La2N2S [C2/c] was studied in HSE06, where its computed minimum vertical gap between the valence and conduction bands equals 1.37 eV.

Within HSE06, Y4N2Po3 [C2/m] is found to have a computed minimum vertical gap between the valence and conduction bands of 1.20 eV and a computed band gap with SOC of 0.23 eV.

Within HSE06, Li2CuI3 [Cmc21] is found to have a computed minimum vertical gap between the valence and conduction bands of 4.19 eV.

Within HSE06, AgHF2 [P4/mbm] is found to have a computed minimum vertical gap between the valence and conduction bands of 3.51 eV and a computed band gap with SOC of 3.29 eV.

Within HSE06, Ba3Nb2VO9 [P-3m1] is found to have a computed minimum vertical gap between the valence and conduction bands of 1.42 eV and a computed band gap with SOC of 1.23 eV.

Within PBE0, LiAgBeSiS4 [I-4] is found to have a computed minimum vertical gap between the valence and conduction bands of 4.84 eV, a density of 3.14 g/cm3 and an energy relative to competing phases of 0 meV per atom.

Mg12Cd4Se15 [I-43m] was studied in HSE06, where its computed minimum vertical gap between the valence and conduction bands equals 3.14 eV.

Within HSE06, La2SiO4Te [Pbcm] is found to have a computed minimum vertical gap between the valence and conduction bands of 3.12 eV.

NaLi2Mg6Ga3Te12 [P1] was studied in HSE06, where its computed minimum vertical gap between the valence and conduction bands equals 1.49 eV and its computed band gap with SOC equals 1.26 eV.

Ba2Al2GeO3 [R32] was studied in HSE06, where its computed minimum vertical gap between the valence and conduction bands equals 2.06 eV and its computed band gap with SOC equals 1.98 eV.

Within HSE06, Cs3VTe4 [Pnma] is found to have a computed minimum vertical gap between the valence and conduction bands of 1.73 eV.

ZnGaAlSiN4 [Pc] was studied in HSE06, where its computed minimum vertical gap between the valence and conduction bands equals 4.83 eV, its computed band gap with SOC equals 4.72 eV, its density equals 4.83 g/cm3 and its energy relative to competing phases equals 0 meV per atom.

ottemannite Sn2S3 [Pnma] was studied in HSE06, where its computed minimum vertical gap between the valence and conduction bands equals 1.32 eV and its computed band gap with SOC equals 1.24 eV. Experiment gives it a band gap of 1.1 eV.

Within HSE06, La3NdO6 [Ia-3] (remark: 4f levels left out) is found to have a computed minimum vertical gap between the valence and conduction bands of 4.92 eV and a computed band gap with SOC of 4.70 eV.

CsRbSiTe3 [C2/m] was studied in HSE06, where its computed minimum vertical gap between the valence and conduction bands equals 1.78 eV.

orthorhombic BaSi2O5 was studied in HSE06, where its computed minimum vertical gap between the valence and conduction bands equals 6.77 eV and its computed band gap with SOC equals 6.60 eV.

MgCdSe2 [P-4m2] was studied in HSE06, where its computed minimum vertical gap between the valence and conduction bands equals 2.50 eV.

Within HSE06, Cs7TlSbTe4F23 [P1] is found to have a computed minimum vertical gap between the valence and conduction bands of 3.01 eV.

Within HSE06, LiSi3CN3 [Cmc21] is found to have a computed minimum vertical gap between the valence and conduction bands of 5.22 eV, a density of 3.13 g/cm3 and an energy relative to competing phases of 80 meV per atom.

Cs27Ga11Te10 [P3] was studied in HSE06, where its computed minimum vertical gap between the valence and conduction bands equals 0.36 eV and its computed band gap with SOC equals 0.36 eV.

SrTi3O7 [C2/c] was studied in r²SCAN, where its computed minimum vertical gap between the valence and conduction bands equals 2.93 eV.

LiTlBa2Mg4Mo2O8(PO4)4 [R3] was studied in r²SCAN+rVV10, where its computed minimum vertical gap between the valence and conduction bands equals 3.02 eV.

Be(NO3)2 [I-42d] was studied in HSE06, where its computed minimum vertical gap between the valence and conduction bands equals 5.87 eV.

Li2TlMgSbSe4 [P63mc] was studied in HSE06, where its computed minimum vertical gap between the valence and conduction bands equals 1.07 eV.